First-principles data

Task: estimate the r²SCAN+SOC result for a neutral Ru vacancy defect (site 2 of 3) in Al6 Co1 Ru5 in P4/mmm (24-atom supercell).
Answer: density of states within about 0.4 eV of the Fermi level 0.663 states/eV per atom

Q: What does r²SCAN+SOC give for Au20 Cu14 Pt1 in R3?
A: The density of states within about 0.4 eV of the Fermi level is 0.305 states/eV per atom.

Task: estimate the r²SCAN+SOC result for Nb substituting for Zr in Ir1 Pt2 Zr1 in P4/mmm (1 of 8 replaced).
Answer: density of states within about 0.4 eV of the Fermi level 0.496 states/eV per atom

Task: estimate the r²SCAN result for K substituting for Ba in Al4 Ba1 in I4/mmm (with 20% potassium).
Answer: density of states within about 0.4 eV of the Fermi level 0.239 states/eV per atom

Q: What does r²SCAN-L give for a neutral He interstitial defect in Ga4 Pt1 Ru2 in I4/mmm (28-atom supercell)?
A: The density of states within about 0.4 eV of the Fermi level is 0.402 states/eV per atom.

Q: What does HSE03 give for a neutral Al vacancy in Nb2Mo4IrAl in Pm (32-atom cell)?
A: The density of states within about 0.4 eV of the Fermi level is 0.854 states/eV per atom.

Q: What does HISS give for Co3 Ga2 Zn1 in P4/mmm?
A: The density of states within about 0.4 eV of the Fermi level is 0.189 states/eV per atom.

Q: What does PBEsol give for As2 Ba1 Ir1 Ni1 in I-4m2?
A: The density of states within about 0.4 eV of the Fermi level is 0.801 states/eV per atom.

Q: What does r²SCAN give for Ca3MgAg2Tl6Al3 in F222?
A: The density of states within about 0.4 eV of the Fermi level is 0.301 states/eV per atom.

Q: What does r²SCAN give for Pd9 Ta2 Te1 in P4/mmm?
A: The density of states within about 0.4 eV of the Fermi level is 0.416 states/eV per atom.

Q: What does PBEsol give for Ge substituting for Sn in Ru1 Sn2 in I4/mcm (with 6.25% germanium)?
A: The density of states within about 0.4 eV of the Fermi level is 0.654 states/eV per atom.

Task: estimate the r²SCAN+D3(BJ)-ATM result for Al6 Cu2 Ru1 W1 in Amm2.
Answer: density of states within about 0.4 eV of the Fermi level 0.437 states/eV per atom

Q: What does r²SCAN give for Ta substituting for Ge in CuAl2-type iron digermanide (1 of 16 replaced)?
A: The density of states within about 0.4 eV of the Fermi level is 0.417 states/eV per atom, the spin polarisation near the Fermi level is -4.90 %, the net spin moment of the cell is 13.15 μB and the largest spin moment on one atom is 2.089 μB.

Q: What does PBEsol give for NiAl2O4 (nickel aluminum oxide) in Fd-3m?
A: The density of states within about 0.4 eV of the Fermi level is 0.431 states/eV per atom, the spin polarisation near the Fermi level is -99.96 % and the largest spin moment on one atom is 1.531 μB.

Q: What does HSEsol give for Zn substituting for Si in Mg1 Ni2 Si2 in I4/mmm (1 of 10 replaced)?
A: The density of states within about 0.4 eV of the Fermi level is 0.348 states/eV per atom.

Q: What does vdW-DF2 give for Ag11 Cu1 Sb1 Sn3 in Pmm2?
A: The density of states within about 0.4 eV of the Fermi level is 0.268 states/eV per atom.